DFT results

NaSH (P21/m, monoclinic) / Boltzmann equation in r2SCAN / mean width of the phonons, as a share of their frequency, at 300 K by the Boltzmann equation in r2SCAN 42.02 %
Na6CdCl8 (Fm-3m, cubic) / Boltzmann equation in r2SCAN / mean width of the phonons, as a share of their frequency, at 300 K by the Boltzmann equation in r2SCAN 4.57 %
Sc2SnTe4 (Pnma, orthorhombic), temperature: 300 / Boltzmann equation in r2SCAN / mean width of the phonons, as a share of their frequency, at 300 K by the Boltzmann equation in r2SCAN 17.69 %
Zn3MnS4 (I-42m, tetragonal), temperature: 300 / Boltzmann equation in r2SCAN+rVV10 / mean width of the phonons, as a share of their frequency, at 300 K by the Boltzmann equation in r2SCAN 1.63 % / share of the lattice thermal conductivity that is tunnelling between modes at 300 K by the Boltzmann equation in r2SCAN 0.76 %
Tl3GeTe3 (P-1, triclinic) / Boltzmann equation in r2SCAN+rVV10 / mean width of the phonons, as a share of their frequency, at 300 K by the Boltzmann equation in r2SCAN 11.27 %
Tl3SiTe3 (P-1, triclinic) / Boltzmann equation in r2SCAN+rVV10 / mean width of the phonons, as a share of their frequency, at 300 K by the Boltzmann equation in r2SCAN 8.70 %
V8O (C2/m, monoclinic), temperature: 300, grain: 20 / Boltzmann equation in r2SCAN+rVV10 / mean width of the phonons, as a share of their frequency, at 300 K by the Boltzmann equation in r2SCAN 0.50 % / share of the lattice thermal conductivity that is tunnelling between modes at 300 K by the Boltzmann equation in r2SCAN 0.00 %
Sc3MoN4 (P-1, triclinic), temperature: 300, grain: 20 / Boltzmann equation in r2SCAN / mean width of the phonons, as a share of their frequency, at 300 K by the Boltzmann equation in r2SCAN 0.70 %
6H-Ba3SrTa2O9 / Boltzmann equation in r2SCAN / mean width of the phonons, as a share of their frequency, at 300 K by the Boltzmann equation in r2SCAN 11.24 %
CuGeAsTe (Pca21, orthorhombic), temperature: 300 / Boltzmann equation in r2SCAN / mean width of the phonons, as a share of their frequency, at 300 K by the Boltzmann equation in r2SCAN 1.06 % / share of the lattice thermal conductivity that is tunnelling between modes at 300 K by the Boltzmann equation in r2SCAN 1.44 %
LiPmTe2 (R-3m, rhombohedral) / Boltzmann equation in r2SCAN / mean width of the phonons, as a share of their frequency, at 300 K by the Boltzmann equation in r2SCAN 28.32 %
MnIrO4 (Cmmm, orthorhombic), temperature: 300 / Boltzmann equation in r2SCAN / mean width of the phonons, as a share of their frequency, at 300 K by the Boltzmann equation in r2SCAN 0.92 % / share of the lattice thermal conductivity that is tunnelling between modes at 300 K by the Boltzmann equation in r2SCAN 0.42 %